When VIr (Cmcm) is calculated with r2SCAN, the interband ε2 (3 eV) is 35 and the interband ε2 (5 eV) is 12. When Ga$_4$La$_5$ (C2/m) is calculated with r2SCAN, the reflectance (450 nm) is 57 %, the reflectance (550 nm) is 58 %, the reflectance (633 nm) is 58 % and the reflectance (650 nm) is 58 %. When LaY2Pt2AgIn3 (Amm2) is calculated with r2SCAN, the mean Bader charge (La) is 1.47 e, the mean Bader charge (Y) is 1.73 e, the mean Bader charge (Pt) is -1.79 e, the mean Bader charge (Ag) is -0.87 e and the mean Bader charge (In) is -0.16 e. We ran r²SCAN+rVV10 on AsLa$_5$NSb$_2$ (P4/mmm) and found that its mean interband ε2 from 800 to 2500 nm is 12. We ran r2SCAN on GaMg$_5$Sn$_6$ (Cmmm) and found that its states at Fermi level with spin-orbit coupling is 0.38 per eV per atom. When C$_3$Ga$_3$Ti$_4$Zr$_2$ (C2/c) is calculated with r2SCAN, the volume is 14.4 Å³/atom. We ran r2SCAN on CrLi$_2$Se$_4$U (P2/m) and found that its band centre from the Fermi level (filled shells, Se 4p) is -3.42 eV. When Ca$_2$CuO$_8$Rh$_3$ (Cm) is calculated with r²SCAN+U, the energy of formation is -1.64 eV/atom. When Br$_4$CaCd (C2/m) is calculated with r²SCAN+rVV10 shifted to the HSE06 gap, the refractive index at long wavelengths is 1.89, the electronic permittivity is 3.55, the refractive index at 589 nm is 1.93, the birefringence at long wavelengths is 0.033, the birefringence at 589 nm is 0.036 and the Abbe number is 28. When AtCaK$_2$O$_6$ (Fm$\bar{3}$m) is calculated with r2SCAN, the volume is 15.6 Å³/atom. When CoCs$_2$S$_4$Ti (Fddd) is calculated with HSE06, the calculated least direct gap is 3.24 eV. We ran r2SCAN on Mg$_5$Zn$_4$ (C2/m) and found that its interband ε2 (3 eV) is 6.1 and its interband ε2 (5 eV) is 1.4. We ran r2SCAN on Mo$_2$Se$_4$Tc (P$\bar{1}$) and found that its states at the Fermi level is 0.14 per eV per atom. When WP (tungsten monophosphide) (P$\bar{6}$m2) is calculated with r2SCAN, the states at the Fermi level per eV per atom of its element (W 5d) is 0.60 and the states at the Fermi level per eV per atom of its element (P 3p) is 0.070. We ran r²SCAN+rVV10 on BiPdSb (P2$_1$/m) and found that its electrons per atom (filled shells, Pd 4d) is 9.3, its band centre from the Fermi level (filled shells, Pd 4d) is -3.70 eV, its electrons per atom (filled shells, Bi 6s) is 1.9, its band centre from the Fermi level (filled shells, Bi 6s) is -10.99 eV, its electrons per atom (filled shells, Bi 6p) is 3.1 and its band centre from the Fermi level (filled shells, Bi 6p) is -3.05 eV. When Co2GeS4 (Fd-3m) is calculated with r2SCAN, the site moments (Co) is 0.94 μB, the site moments (Ge) is 0.04 μB and the site moments (S) is -0.03 μB.